Simulation summary

calcium cobalt oxide (Ca2Co3O8) (space group P2/c, monoclinic) | r2SCAN+U | rigidity modulus: 62 GPa | Young's modulus: 162 GPa
sodium rhodium oxide (NaRh3O6) (space group Cmcm, orthorhombic) | r²SCAN | rigidity modulus: 25 GPa | Young's modulus: 67 GPa